Crystal & Space group & Case & Theory & Remark & Result \\
\hline
ordered In$_{0.5}$Ga$_{0.375}$Al$_{0.125}$N & P3m1, No. 156 & neutral In vacancy (site 2 of 4), 48-site supercell & r2SCAN meta-GGA & - & average outward movement of the atoms coordinating the defect site 0.101 Å; largest displacement magnitude among host-lattice atoms 0.137 Å \\
Rb2SnI6 & Fm-3m & - & PET-OMAD-S (machine-learned potential) & - & modulus of rigidity (Hill average) 5.67 GPa; E$_{VRH}$ 14.69 GPa; elastic constant C$_{11}$ 16.54 GPa; elastic constant C$_{12}$ 9.65 GPa; elastic constant C$_{44}$ 7.92 GPa; Voigt-Reuss-Hill Poisson ratio ν$_{VRH}$ 0.295 \\
MgCd4Se2Te3 & I-4m2 & (100) surface, 6.7 Å film & r2SCAN meta-GGA & - & electron affinity 3.67 eV \\
ordered Zr$_{0.5}$Ti$_{0.5}$N & R$\bar{3}$m, No. 166 & neutral Ti vacancy, 28-site supercell & DFT (PBEsol) & - & density of states N(E) averaged over approximately E$_{F}$ ± 0.4 eV 0.290 states/eV per atom \\
ordered GaP$_{0.4}$As$_{0.6}$ & R3m, No. 160 & Sb incorporated on the As sublattice (site 2 of 3), substitution level 1/12 & DFT (PBE) & doubtful: it includes the strain energy of another functional's geometry & substitutional energy 0.66 eV \\
ordered Mg$_{0.5}$Zn$_{0.5}$O(11$\bar{2}$0) surface & R$\bar{3}$m, No. 166 & 6.1 Å thick film & rigid-ion Morse (force field) & - & surface formation energy 1.96 J m-2 \\
YScAl2N4 & R-3m & neutral Sc vacancy, 32-atom cell & vdW-DF-C09 & doubtful: the moment doesn't fit the electron count, so bands are partly filled on this k-mesh & total spin moment m$_{s}$ of the cell 1.802 μ_B; largest local magnetic moment (spin contribution) 0.218 μ_B \\
CdGe$_{2}$PbRh$_{2}$ & Cm, No. 8 & - & DFT (PBE) & doubtful: the cell and its end members may not have kept one structure & formation energy referenced to the Fmm2 phases of Rh$_{2}$CdPb$_{3}$ and Rh$_{2}$CdGe$_{3}$ 44.82 meV atom⁻¹ \\
LaO$_{3}$Y(11$\bar{2}$0) surface & P3m1, No. 156 & 3.8 Å thick film & PW91 & - & electron affinity 0.87 eV \\
GeSi3O8 & Pmmm & Ga substituting for Si (site 2 of 3), 1 in 12 & DFT (PBEsol) & - & a-axis lattice constant 2.752 Å; lattice parameter b 6.055 Å; length of lattice vector c 6.043 Å; average distance from the dopant site to its 6 nearest neighbors 1.929 Å; atomic volume change ΔΩ/Ω$_{0}$ 1.702 % \\
Al$_{5}$GaP$_{6}$ & Cm, No. 8 & neutral antisite Ga on the Al sublattice (site 1 of 5), 36-site supercell & HSE06@PBE & - & calculated maximum bandgap in the neighbourhood of the Fermi energy 2.663 eV; calculated energy gap between occupied and unoccupied states 2.663 eV \\
MoNbS$_{4}$ & P$\bar{6}$m2, No. 187 & - & rev-vdW-DF2 & doubtful & density of states N(E) averaged over approximately E$_{F}$ ± 0.4 eV 0.360 states/eV per atom \\